Computed values

ωB97X-D3(BJ) run on gaseous ZrCl4(NMe3)⁻, doublet, anion of: tetrachloro(trimethylamine)zirconium finished: largest ∠Cl–Zr–N = 177 °